Calculations on O vacancy decorated with 2 H atoms near the amorphous ZrO2/amorphous SiO2 interface (0.3 Å deep in a-ZrO2, measured from interface 1) with HISS (remark: one site in one model; the glass itself may hold the carrier; the same calculation in HSE06 missed its lab check) yield a trap energy E_T − E_V for the 0/-2 transition, with respect to the a-ZrO2 valence band of 5.16 eV.
With HSE, we obtain for an O vacancy next to 2 substitutional N on 2 neighboring O sites, near the interface of amorphous ZrO2 on amorphous Al2O3 (0.1 Å deep in a-Al2O3, measured from interface 1) (remark: one site in one model; a metastable level; involves a charge at which two N have bonded as N2 or its anion; a nearby site is lower; a lower state of another sort isn't counted; the defect moves or rebonds away from this site; includes a wider rearrangement of the stack; this method missed its lab check) a trap energy E_T − E_V for the +2/+1 transition, with respect to the a-ZrO2 valence band of 3.85 eV.